{"compound": "zincblende ClCu", "system": "(110) face, thickness t = 9.4 Å", "method": "PET-OMAD-S+D3(BJ) (machine-learned potential)", "E_surf [J/m²]": 0.25}
{"compound": "cubic tin germanide SnGe₇", "space_group": "P4̄3m, no. 215", "method": "r2SCAN", "electronic density of states near the Fermi level (within about 0.4 eV) [states/eV per atom]": 0.039}